formula & space group & functional & result \\
\hline
lithium scandate (LiScO2) & I4_1/amd & derived from the RPA on formation and cohesion (on r2SCAN's orbitals) & formation energy per oxygen atom in the random phase approximation -6.55 eV \\
BeB2O4 & Cc & r2SCAN meta-GGA & theoretical bandgap 8.6 eV \\
NbFeMnBa4SbO12 & P4_2mc & r2SCAN meta-GGA & magnetization M 0.0 Bohr magnetons per atom \\
Zn4PtCo4 & I4/mmm & r2SCAN meta-GGA & enthalpy of formation -0.1 eV per atom \\
Fe17Mn6O32 & P-1 & r2SCAN+U & mass per unit volume 4.86 g/cc \\
AgSc2O6P & P-1 & r2SCAN+rVV10 & mass per unit volume 4.55 g/cc; decomposition energy (negative if stable) 48 meV per atom; cohesive energy 6.12 eV per atom \\
Hg2Pt & P4/mmm & r2SCAN meta-GGA & compression modulus 100 GPa \\
Ti3MgO4 & P-31m & r2SCAN+U & magnetization M 0.0 Bohr magnetons per atom \\